Simulation summary

| compound | space group | functional | result |
|---|---|---|---|
| CaLaAgS₃ | Pnma, no. 62 | r²SCAN | nearest-neighbour bond length d(Ag–S) 2.48 angstrom; nearest-neighbour bond length d(Ca–S) 2.84 angstrom; nearest-neighbour bond length d(La–S) 2.86 angstrom |
| Mg3SeS2 | Immm | r²SCAN shifted to the HSE06 gap | direct absorption onset at α = 1 μm⁻¹ 4.41 eV; theoretical absorption onset relative to the band gap 1.19 eV; direct absorption onset at α = 10 μm⁻¹ 5.13 eV; coefficient of direct absorption for 589 nm light 0.00 per μm; ideal solar conversion efficiency of a 0.5 micron thick PV cell without phonon-assisted absorption 0.2 % |